When orthorhombic MnNdO3 (double counting: following, kelvin: 600) is calculated with PBEsol+DMFT at 600 K (remark: 4f levels left out), the proportion of states on the magnetic ions at the poorer edge of the DMFT band gap, defined as 0 if the gap is absent or set by a broad band is 67 %. We ran r2SCAN+DMFT at 600 K with U = 8.5 eV on Ag2CuRuO4 (silver copper ruthenium oxide) (P2/m) (u: 8.5, double counting: following, kelvin: 600) and found that its proportion of states on the magnetic ions at the poorer edge of the DMFT band gap, defined as 0 if the gap is absent or set by a broad band is 61 %.